{"compound": "Nb3Mo3Ge2Si", "space_group": "No. 189", "method": "DFT-r2SCAN", "average volume per atom [Å³ per atom]": 15.7}